DFT results

| crystal | space group | case | functional | remark | result |
|---|---|---|---|---|---|
| silver copper indium telluride AgCuIn2Te4 | I-4 | at a pressure of 4 GPa | hybrid DFT (HSE06) | - | calculated lowest direct bandgap 1.198 eV |
| Cd3ZnSeTe3 | Pmm2 | - | DFT (LDA) | - | formation energy per atom -0.4 eV/atom |
| MgAgZn2 | I4/mmm | - | PET-MAD-S 1.6 (machine-learned potential) | - | compression modulus 74 GPa |
| L12 Pt3Fe | - | +3% [110] uniaxial strain, lateral dimensions fixed | hybrid DFT (HSE06) | not the ground state; without LO-TO splitting | highest optical phonon frequency at Γ 183 cm-1 |
| Pt2CuAl intermetallic | Cmmm | - | DFT (LDA) | - | density of states within about 0.2 eV of the Fermi energy 0.289 states/eV per atom; mean carrier speed at the Fermi energy 7.696 10⁵ m/s; energy per atom referenced to the P4/mmm structure 49.06 meV per atom |
| Mg2ScPd | F-43m | - | hybrid DFT (HSE06) | - | density of states within about 0.2 eV of the Fermi energy 0.677 states/eV per atom; mean carrier speed at the Fermi energy 4.915 10⁵ m/s; G_Hill 24.87 GPa; VRH-averaged elastic modulus E 66.86 GPa; C11 88.75 GPa; C12 62.76 GPa |
| Al3GaPAs3 | Cm | ε_biax = -0.5% in the (010) plane | DFT (r2SCAN) | without LO-TO splitting | highest optical phonon frequency at Γ 423 cm-1 |
| magnesium boron nitride | P63/m | at a pressure of 3 GPa | DFT (PBEsol) | - | softest optical mode frequency at q = 0 (negative if unstable) 242.6 cm-1; mean κ_lat (T = 300 K) 17.18 W/m·K; lattice thermal conductivity perpendicular to the c axis at 300 K 16.87 W/m·K; lattice thermal conductivity κL along c at 300 K 17.81 W/m·K; lattice thermal conductivity (κxx + κyy + κzz)/3 at 300 K with one isotope per element 17.79 W/m·K |
| PdTeSe | P21/c | +1.6% [010] uniaxial strain | DFT (LDA) | doubtful: this method may have relaxed the cell to another structure than the given one | density of states within about 0.4 eV of the Fermi energy 0.547 states/eV per atom; strain energy 1.512 meV per atom; axial stress under uniaxial loading (tensile positive) 1.425 GPa |
| CaAl2O4 | P21/m | -2.4% uniaxial strain along [100] | DFT (r2SCAN) | - | longest O–X distance (X = first-shell neighbor) 1.964 Å; mean transverse strain ε_trans 0.417 % |
| MgB2GeN4 | I-42m | +2.4% [100] uniaxial strain | MACE-MPA-0 (machine-learned potential) | - | volume per atom 9 A^3/atom |
| wurtzite-derived Mg2SbN3 | - | -1.6% [001] uniaxial strain | PET-OMat-S (machine-learned potential) | - | volume per atom 14 A^3/atom |
| Mg4TeS3 | P-43m | - | DFT (PBEsol) | - | compression modulus 51 GPa |
| YPtGe | P63mc | - | hybrid DFT (HSE06) | doubtful | density of states within about 0.2 eV of the Fermi energy 0.495 states/eV per atom |
| calcium magnesium silicide | F-43m | - | DFT (PBEsol) | - | C44 26.05 GPa; Poisson's ratio νH in the Hill approximation 0.221; longitudinal wave velocity of the polycrystalline aggregate 6.537 km s⁻¹; isotropic aggregate VS 3.914 km s⁻¹; Debye temperature from elastic wave velocities 441.9 K |
| barium indium gallium oxide Ba6InGaO10 | I-42m | ε_biax = -1.5% in the (001) plane | r2SCAN+D3(BJ) | - | density of states within about 0.4 eV of the Fermi energy 1.034 states/eV per atom; strain energy 2.767 meV per atom; mean biaxial stress (tension positive) -1.761 GPa |